First-principles data

Within LAK on r²SCAN geometries, an O atom (bonded to 3 In and 1 Ga; 3.05 Å from the defect) at an O vacancy (charge +2; the missing O was bonded to 1 In, 1 Ga and 1 Zn; nearest metals Zn at 2.2 Å, Ga at 2.5 Å, In at 2.7 Å, Ga at 3.2 Å and In at 3.4 Å) in amorphous InGaZnO4 (cooled at 3 K/ps) (remark: such values missed their lab check; a learned potential made the glass) is found to have a ¹⁷O quadrupolar coupling constant C_Q of -2.35 MHz.
Within HSE, a cadmium dopant on a silicon site (CdSi) in quartz (SiO2) (No. 154) (net magnetization 1 μB (q = -1), 0 μB (q = -2)) (remark: such energies were too low in their lab check) is found to have a vertical luminescence energy for conduction-band electron capture, initial defect charge -1 of 3.00 eV, an optical ionization energy (vertical) for electron detrapping from charge -2 of 5.50 eV, a vertical emission energy for radiative hole capture at charge state -2 of 2.32 eV and a vertical photoionization energy for hole emission from charge state -1 of 4.82 eV.
Within r²SCAN ΔSCF on r²SCAN+rVV10 geometries, a C atom (in C6H6N; bonded to N and 2 C) of the adsorbed product of the step OH* + aniline → NHPh* + H2O on hydroxylated (-111) surface of monoclinic HfO2 with 2.3 terminal and 2.3 bridging OH groups per nm² (surface coverage 0.76 nm⁻²) (remark: its lab check passed, but had no case like this; the product may have lower forms) is found to have a C 1s core-level binding energy (CLBE, from the surface's pre-adsorption vacuum level, aligned to one measured peak) of 290.44 eV.